Simulation summary

Q: What does DFT-r2SCAN give for Nb2W3Mo3 in Immm?
A: The small-sphere absorption in water over the 400–700 nm range is 11 μm²/μm³ and the small-sphere absorption in water over the 700–1350 nm range is 4.0 μm²/μm³.

Q: What does DFT-r2SCAN give for Ag$_{5}$Au$_{5}$Sn$_{2}$ in No. 12?
A: The small-sphere absorption in water over the 400–700 nm range is 20 μm²/μm³ and the small-sphere absorption in water over the 700–1350 nm range is 2.6 μm²/μm³.

Task: estimate the r2SCAN+rVV10 result for Y3Bi2Te in Immm.
Answer: small-sphere absorption in water over the 400–700 nm range 11 μm²/μm³ and small-sphere absorption in water over the 700–1350 nm range 8.8 μm²/μm³

Task: estimate the DFT-r2SCAN result for CrFe$_{2}$Ru in No. 123.
Answer: small-sphere absorption in water over the 400–700 nm range 8.3 μm²/μm³ and small-sphere absorption in water over the 700–1350 nm range 3.9 μm²/μm³

Task: estimate the DFT-r2SCAN result for V3GaC in Cmcm.
Answer: small-sphere absorption in water over the 400–700 nm range 13 μm²/μm³ and small-sphere absorption in water over the 700–1350 nm range 4.5 μm²/μm³

Q: What does DFT-r2SCAN give for LaMgAu4Zn2 in R-3m?
A: The small-sphere absorption in water over the 400–700 nm range is 18 μm²/μm³ and the small-sphere absorption in water over the 700–1350 nm range is 3.3 μm²/μm³.

Q: What does r2SCAN+rVV10 give for CoRh2Te6 in C2/m?
A: The small-sphere absorption in water over the 400–700 nm range is 16 μm²/μm³ and the small-sphere absorption in water over the 700–1350 nm range is 6.2 μm²/μm³.

Task: estimate the DFT-r2SCAN result for Mg6ZnIn in P4/mmm.
Answer: small-sphere absorption in water over the 400–700 nm range 6.9 μm²/μm³ and small-sphere absorption in water over the 700–1350 nm range 1.4 μm²/μm³

Q: What does DFT-r2SCAN give for Ga$_{4}$Ni$_{3}$Ru in No. 123?
A: The small-sphere absorption in water over the 400–700 nm range is 20 μm²/μm³ and the small-sphere absorption in water over the 700–1350 nm range is 6.9 μm²/μm³.

Q: What does DFT-r2SCAN give for Ge$_{7}$InTi$_{4}$ in No. 119?
A: The small-sphere absorption in water over the 400–700 nm range is 9.4 μm²/μm³ and the small-sphere absorption in water over the 700–1350 nm range is 3.4 μm²/μm³.

Q: What does DFT-r2SCAN give for HgMg$_{6}$Pb$_{2}$ in No. 189?
A: The small-sphere absorption in water over the 400–700 nm range is 8.6 μm²/μm³ and the small-sphere absorption in water over the 700–1350 nm range is 2.7 μm²/μm³.

Q: What does DFT-r2SCAN give for GaNb$_{2}$Rh$_{5}$ in No. 55?
A: The small-sphere absorption in water over the 400–700 nm range is 6.0 μm²/μm³ and the small-sphere absorption in water over the 700–1350 nm range is 2.5 μm²/μm³.

Q: What does DFT-r2SCAN give for Al$_{3}$La$_{2}$Zn$_{5}$ in No. 72?
A: The small-sphere absorption in water over the 400–700 nm range is 14 μm²/μm³ and the small-sphere absorption in water over the 700–1350 nm range is 6.0 μm²/μm³.

Task: estimate the DFT-r2SCAN result for ThGe2 in Cmcm.
Answer: small-sphere absorption in water over the 400–700 nm range 14 μm²/μm³ and small-sphere absorption in water over the 700–1350 nm range 4.8 μm²/μm³

Task: estimate the DFT-r2SCAN result for Mo$_{4}$Si$_{3}$V in No. 140.
Answer: small-sphere absorption in water over the 400–700 nm range 11 μm²/μm³ and small-sphere absorption in water over the 700–1350 nm range 3.9 μm²/μm³

Q: What does DFT-r2SCAN give for Fe$_{2}$NiU in No. 123?
A: The small-sphere absorption in water over the 400–700 nm range is 10 μm²/μm³ and the small-sphere absorption in water over the 700–1350 nm range is 3.8 μm²/μm³.